formula; symmetry; system; method; workfunction [eV]
tetragonal BaNi2As2 (103) surface; -; spin-unpolarized; DFT (r2SCAN); 3.56
Rh1 Se2 Ta6 (001) surface; #139; -; r2SCAN+rVV10; 3.85